DFT results

Formula & Space group & Case & Method & Remark & Result \\
\hline
Hf4Zr2AlGa & Pmm2 & - & revTPSS & - & density of states within about 0.4 eV of the Fermi level 0.937 states/eV per atom \\
AgCoAs4 & R-3m & - & DFT-PBE & - & density of states within about 0.4 eV of the Fermi level 0.475 states/eV per atom \\
Al6TaTi & P4/mmm & tin dopant on an aluminum site (Sn_Al) (next to 8 Al, 2 Ta and 2 Ti), 1 of 24 replaced & DFT-r2SCAN & - & density of states within about 0.4 eV of the Fermi level 0.261 states/eV per atom \\
AlHf4N3 & P63/mmc & carbon dopant on a nitrogen site (C_N) (site 1 of 2), x_C = 5.56% & DFT-PBEsol & - & density of states within about 0.4 eV of the Fermi level 0.211 states/eV per atom \\
PtGe2 & Pnnm & neutral platinum antisite on the germanium site (Pt_Ge), 24-atom simulation cell & DFT (LDA) & - & density of states within about 0.4 eV of the Fermi level 0.423 states/eV per atom \\
NbSSe & Pm & neutral H interstitial, 36-atom cell & PBE+D3(BJ) & doubtful: it relaxed to a cell whose proportions differ from the given one's by over 8% & density of states within about 0.4 eV of the Fermi level 0.594 states/eV per atom \\
Ga8AuSb & C2 & neutral gallium vacancy (V_Ga) (3-fold site), 30-atom simulation cell & revPBE & - & density of states within about 0.4 eV of the Fermi level 0.397 states/eV per atom \\
SnMgAs2 & R3m & - & PBE+D3(BJ) & doubtful & density of states within about 0.4 eV of the Fermi level 0.110 states/eV per atom \\
C15 ZrFe2 & Fd-3m & neutral Fe vacancy, 24-atom cell & DFT-PBEsol & - & density of states within about 0.4 eV of the Fermi level 1.023 states/eV per atom; spin polarisation near the Fermi level -11.96 %; largest spin moment on one atom 1.662 μB \\
Al2Hf5C3 & R-3m & - & DFT-PBE & - & density of states within about 0.4 eV of the Fermi level 0.286 states/eV per atom \\
AlGaNAs & P3m1 & selenium dopant on an arsenic site (Se_As), 1 of 9 replaced & DFT-r2SCAN & - & density of states within about 0.4 eV of the Fermi level 0.067 states/eV per atom \\
AlGa2PSb2 & P3m1 & germanium dopant on an aluminum site (Ge_Al), 1 of 4 replaced & DFT-PBE & - & density of states within about 0.4 eV of the Fermi level 0.124 states/eV per atom \\
Ti4CN3 & Pmmm & - & DFT-PBEsol & - & density of states within about 0.4 eV of the Fermi level 0.362 states/eV per atom \\
Al8CuPt3 & Cmmm & gallium dopant on an aluminum site (Ga_Al) (next to 4 Pt), 1 of 16 replaced & optB88-vdW & - & density of states within about 0.4 eV of the Fermi level 0.366 states/eV per atom \\
In2NAs & P-4m2 & silicon dopant on an arsenic site (Si_As), 1 of 8 replaced & DFT-PBEsol & - & density of states within about 0.4 eV of the Fermi level 0.242 states/eV per atom \\
Ga2NP & R3m & - & DFT (LDA) & - & density of states within about 0.4 eV of the Fermi level 0.079 states/eV per atom \\
TaSiC2 & P3m1 & - & DFT-PBEsol & - & density of states within about 0.4 eV of the Fermi level 0.407 states/eV per atom \\
ordered W0.5Mo0.5Ge0.5Si1.5 & Cm & gallium dopant on a germanium site (Ga_Ge), x_Ga = 16.7% & DFT-r2SCAN & - & density of states within about 0.4 eV of the Fermi level 0.178 states/eV per atom \\
Ge3Si2C & P3m1 & aluminum dopant on a germanium site (Al_Ge) (site 2 of 3), x_Al = 16.7% & DFT (LDA) & - & density of states within about 0.4 eV of the Fermi level 0.162 states/eV per atom \\
ScNbH2 & Pmmm & - & DFT-PBE & - & density of states within about 0.4 eV of the Fermi level 0.448 states/eV per atom \\
WNbCN & Pmma & molybdenum dopant on a tungsten site (Mo_W), x_Mo = 25% & DFT-PBEsol & - & density of states within about 0.4 eV of the Fermi level 0.270 states/eV per atom \\
NbWS3Se & P3m1 & Br substituting for S (site 2 of 3), 1 in 12 & r²SCAN+D3(BJ)+SOC & - & density of states within about 0.4 eV of the Fermi level 0.306 states/eV per atom \\
AlTa3C2 MAX phase & - & iron dopant on an aluminum site (Fe_Al), x_Fe = 16.7% & DFT-PBE & - & density of states within about 0.4 eV of the Fermi level 0.313 states/eV per atom; spin polarisation near the Fermi level -9.48 %; net spin moment of the cell 3.591 μB; largest spin moment on one atom 2.778 μB \\
VWMoSi6 & Fmm2 & neutral Si vacancy (next to 1 Mo, 5 Si, 3 V and 1 W), 27-atom cell & r²SCAN+SOC & doubtful: the average over energy may be far from the value at the Fermi level itself, and can even change the other way & density of states within about 0.4 eV of the Fermi level 0.430 states/eV per atom \\